Computed values

Sr3Ta2TiO9 [P-3m1], neutral Sr vacancy (site 2 of 2), 30-atom cell; r²SCAN; electronic density of states near the Fermi level (within about 0.4 eV): 0.215 states/eV per atom
Mg6YAg4 [P-6m2], Au substituting for Mg (4-fold site), 1 in 18; GAM; electronic density of states near the Fermi level (within about 0.4 eV): 0.428 states/eV per atom
Mg6Tl3InGa6 [C2]; vdW-DF2; electronic density of states near the Fermi level (within about 0.4 eV): 0.392 states/eV per atom
Ba₄In₂O [P2₁/m, #11], S incorporated on the O sublattice, on 1 of 4 sublattice sites; HSE; electronic density of states near the Fermi level (within about 0.4 eV): 0.581 states/eV per atom